DFT results

Ag3Ga2AlSe6 (I-4), Sn substituting for Ga (site 2 of 3), 1 in 4 | SCAN+rVV10 (remark: doubtful: the moment doesn't fit the electron count, so bands are partly filled on this k-mesh) | total magnetic moment per cell: 0.780 μB | maximum site-projected spin moment: 0.143 μB
NiZnAs (F-43m), Ag substituting for Ni, 1 in 8 | DFT-HSE06 | DOS near EF (about ±0.4 eV): 0.294 states/eV per atom
Y2InN (Cmcm, orthorhombic), (110) face, 10.3 Å slab | DFT-r2SCAN | E_surf: 1.31 J m-2
Pd2CuIn (I4/mmm, tetragonal), neutral Cu on the In site (CuIn), 32-site supercell | r2SCAN+SOC | DOS near EF (about ±0.4 eV): 0.265 states/eV per atom
LaFeSi2 (Cmcm, orthorhombic) | optB88-vdW | DOS near EF (about ±0.2 eV): 0.547 states/eV per atom
BaSn4Sb2 (R-3m, rhombohedral), neutral vacant Sn site (VSn) (4-fold site), 28-site supercell | HSE03+SOC (remark: doubtful) | DOS near EF (about ±0.4 eV): 0.357 states/eV per atom
Mn2GeBr6 (C2/m, monoclinic) | LDA+U | magnetic moment: 1.11 μB per atom
RhAsP (P21/c, monoclinic), (001) face, 8.2 Å slab | optB86b-vdW | work function φ: 5.09 eV
VTi3C3N (R3m, rhombohedral), P incorporated on the N sublattice (P_{N}), 1 out of 4 | TM (remark: doubtful: it includes the strain energy of another functional's geometry) | energy of substitution: 3.50 eV
W2Fe3Al2 (R3m, rhombohedral) | mBEEF | computed occupied-unoccupied gap: 0.055 eV
La4Pt3Au (Pmm2, orthorhombic), neutral Au on the La site (AuLa) (next to 7 Pt), 32-atom supercell, referenced to the pure elements | DFT-HSE06 (remark: doubtful: it includes the strain energy of another functional's geometry) | formation energy E_f: 1.73 eV
rhombohedral perovskite LaGaO3, Ti incorporated on the Ga sublattice (TiGa), Ti doping level: 25% | PBEsol+U | total magnetic moment per cell: 1 μB | maximum site-projected spin moment: 0.874 μB